Computed values

formula; symmetry; method; spectral reflectance R(λ) at 450 nm [%]; spectral reflectance R(λ) at 550 nm [%]; spectral reflectance R(λ) at 633 nm [%]; spectral reflectance R(λ) at 650 nm [%]
PtAuInTe₃; Cmcm; r2SCAN+rVV10; 60; 57; 63; 64
Ca2Rh3Ir; P63/mmc; r2SCAN; 55; 58; 61; 62
Mg₂AuGe; P4/mmm; r2SCAN; 74; 87; 91; 91
La₄AgGa₁₂; Im3̄m; r2SCAN; 64; 69; 65; 65
BaMg₂Al; Cmcm; r2SCAN; 64; 62; 59; 59
TiRuAl; Cmcm; r2SCAN; 48; 51; 50; 50
PtGeSi; P21/c; r2SCAN; 42; 42; 49; 51
CaNiIn; Pnma; r2SCAN; 49; 52; 53; 53
BaAuGe; P6₃/mmc; r2SCAN; 44; 59; 53; 54
PdAuAl; P1̄; r2SCAN; 51; 57; 61; 62
Ge₃Se₂S; C2/m; r2SCAN; 72; 70; 64; 64
Y4GeAsS2; P2/m; r2SCAN; 30; 30; 31; 31
Ce₂YN₃; Immm; r2SCAN; 22; 34; 28; 26
ScRh₆Sb₄; P6̄m2; r2SCAN; 46; 49; 51; 52
Ba2IrAgZn6; Fm-3m; r2SCAN; 54; 42; 44; 45
Ca3PdGa3Sn2; P-62m; r2SCAN; 51; 62; 57; 57
ScAlB₄; Pbam; r2SCAN; 43; 45; 49; 49
Mn₂FeRh; I4̄m2; r2SCAN; 55; 56; 56; 57
YScCu2Sn2; P3m1; r2SCAN; 46; 54; 58; 59
Mg₈Ir₂In; Cm; r2SCAN; 64; 60; 62; 63
Ca₃Pd₃Cu; Cmcm; r2SCAN; 42; 52; 53; 54
TbAl; Pbcm; r2SCAN; 49; 54; 56; 57
YCu2Sb2; Cmcm; r2SCAN; 47; 52; 49; 48
Pt₉GaSn₂; P4/mmm; r2SCAN; 60; 63; 64; 64
Ba₂Mg₄GeSi₃; P4̄m2; r2SCAN; 48; 41; 35; 34
CaCuF₆; R3̄m; r2SCAN; 25; 22; 15; 15
Ba₃Au₂Sn₄; C2/m; r2SCAN; 39; 42; 44; 44
Sc₃MgAu₂; Pmc2₁; r2SCAN; 48; 45; 48; 49
ScMg₃Ag₄; P4/mmm; r2SCAN; 67; 63; 65; 65
Ca₂Ni₃PtSi₄; P4̄m2; r2SCAN; 45; 53; 58; 59
Zn5Al2; P4/mbm; r2SCAN; 84; 84; 85; 85
Mg₂GaSi; P2₁/m; r2SCAN; 61; 53; 46; 45